Calculated properties

Q: What does detailed balance with unit sticking on optB88-vdW//rev-vdW-DF2 give for SiFI₃* on Si-terminated t-MoSi₂(112) (remark: the same calculation in rev-vdW-DF2 missed its lab check on binding energies; an adsorbate has partly split)?
A: The log10 of the desorption rate constant in s⁻¹ at 200 °C is -3.8, the log10 of the desorption rate constant in s⁻¹ at 300 °C is -0.4 and the log10 of the desorption rate constant in s⁻¹ at 400 °C is 2.0.

Task: estimate the RPBE//rev-vdW-DF2 result for the cleavage of the Al–CH₃CH(CH₂)CH₃ bond in Al(CH₃CH(CH₂)CH₃)(acac)* to form Al(acac)* and CH₃CH(CH₂)CH₃* on Al/Ni-terminated NiAl(110) (acac: acetylacetonate) (remark: this method puts whole depositions too far uphill).
Answer: reaction energy with each species adsorbed separately 0.53 eV

Q: What does r2SCAN+rVV10 give for N₂ on TiN(111) capped by 1 ML O in the N lattice sites of the next layer (non-dissociative adsorption, θ = 1.08 nm⁻²) (remark: an idealized termination)?
A: The smallest interatomic distance between non-bonded adsorbate N and surface Ti atoms is 3.81 Å and the maximum change in N–N bond length upon adsorption is 0.001 Å.

Task: estimate the DFT-LDA result for a van der Waals stack of 5 MoS₂ sheets in the order AbA, CaC, AcA, CaC, AbA (site letters run upward through the stack, cations lowercase and anions uppercase) (remark: not checked against measurements; the LDA lacks long-range dispersion).
Answer: interlayer adhesion energy per interface 12.72 meV/Å²

Task: estimate the ωB97M-V//ωB97X-D3(BJ) result for the gas-phase ion-pair formation e⁻ + RhCp(CO)2 → Rh(CO)2⁺ + Cp⁻ + e⁻ (remark: not checked against measurements; a ground state's spin is unsure).
Answer: 0 K thermochemical limit for the reaction 9.61 eV

Q: What does r2SCAN+rVV10 give for SiBr₄ adsorbate on the clean (0001) surface of ruthenium (coverage 0.99 per nm², reacted: split into SiBr (on Ru) and 3 × Br (on Ru), 3 Br-Si bonds opened) (remark: this method missed its lab check; other products may be lower)?
A: The ΔE_ads, reactive, from the gas phase (exothermic < 0) is -6.37 eV.

Q: What does scalar-relativistic ωB97M-V give for an isolated neutral B–Ne atom pair (lowest-energy electronic solution found, vs. two non-interacting atoms) (remark: not checked against measurements)?
A: The interaction energy at a separation of 2 Å is 0.432 eV, the interaction energy at a separation of 2.2 Å is 0.218 eV, the interaction energy at a separation of 2.4 Å is 0.101 eV and the interaction energy at a separation of 2.6 Å is 0.041 eV.

Q: What does PBE0-D3(BJ)//ωB97X-D3(BJ) give for dissociative electron capture by gaseous WOF to give WO + F⁻ (remark: not checked against measurements; a ground state's spin is unsure)?
A: The 0 K thermochemical limit for the reaction is 2.76 eV.

Task: estimate the ωB97X-D3(BJ) result for gaseous ReMe⁻ (sextet, anion of: methylrhenium).
Answer: q_Hirshfeld(Re) -0.60 e, methyl ligand charge (Hirshfeld) -0.40 e, Re Hirshfeld spin population 4.84 and Hirshfeld spin population on CH₃ 0.16

Task: estimate the r²SCAN result for the Σ9 (111)/(-1-15)[1-10] asymmetric tilt grain boundary in bcc Ta (remark: not checked against measurements; may depend on the cell's size).
Answer: separation work 4.42 J/m^2

Task: estimate the r2SCAN with HSE06 band edges result for the Ir_In defect in ZnInGaO₄ (space group R3m, no. 160).
Answer: 0–0 transition energy for hole capture starting from charge state 0 1.95 eV, Franck–Condon shift for hole capture at charge 0 0.69 eV, average phonon energy for hole capture in charge state 0 61 meV, lower limit on the Huang–Rhys factor for hole capture by a center of charge 0 11.2, classical NMP hole-capture barrier (initial charge state 0) 0.58 eV and FWHM at 300 K of the luminescence from hole capture by a centre of charge 0 0.53 eV

Q: What does ωB97M-V without VV10//ωB97X-D3(BJ) give for gaseous SnH2Cl2 (name: dichlorodihydridotin)?
A: The magnitude of the dipole moment is 2.55 D.

Q: What does ωB97M-V//ωB97X-D3(BJ) give for the gas-phase ion-pair formation e⁻ + AlCl2(OiPr) → AlCl2⁻ + OiPr⁺ (rearranged) + e⁻ (remark: not checked against measurements)?
A: The 0 K thermochemical limit for the reaction is 8.07 eV.

Task: estimate the binary-encounter-Bethe (BEB) theory on Hartree-Fock orbitals with an ωB97M-V threshold result for gaseous Me2S2 (name: dimethyl disulfide) (remark: not checked against measurements).
Answer: electron-impact total ionization cross section (TICS) at 70 eV 13.1 Å², electron-impact total ionization cross section (TICS) at 100 eV 12.5 Å², electron-impact total ionization cross section (TICS) at 200 eV 9.53 Å², electron-impact total ionization cross section (TICS) at 500 eV 5.42 Å² and electron-impact total ionization cross section (TICS) at 1000 eV 3.24 Å²

Task: estimate the ωB97M-V/SMD//B3LYP-D4 result for the second intermediate in the aqueous cleavage of the Ta-O bond of TaO(OH)2-OTaO(OH)2 (a cluster model of Ta2O5) by HF2⁻ (3 further explicit waters, etchant at 1 mol/L, a path on which the metal first binds the new group; at this point: with the bond whole and a new group other than water on the metal).
Answer: WBI(Ta–O_leaving) 1.01, central Ta atomic charge (IAO) 2.04 e and IAO-derived partial atomic charge on the O being displaced -0.81 e

Q: What does scalar-relativistic Hartree-Fock give for an isolated neutral Pd–La atom pair (lowest electronic state found, head-on collision, vs. center-of-mass energy) (remark: not checked against measurements)?
A: The classical turning point at 1 eV is 2.029 Å, the classical turning point at 3 eV is 1.896 Å, the classical turning point at 10 eV is 1.683 Å, the classical turning point at 30 eV is 1.464 Å, the classical turning point at 100 eV is 1.209 Å and the classical turning point at 300 eV is 0.979 Å.